First-principles data

bulk crystalline CuCl (space group F-43m), etch reaction CuCl(s) + H(Me2amd)(g) → Cu(Me2amd)(g) + HCl(g) (Me2amd = N,N'-dimethylacetamidinate)
functional: r2SCAN+rVV10
overall reaction energy per removed atom: 3.57 eV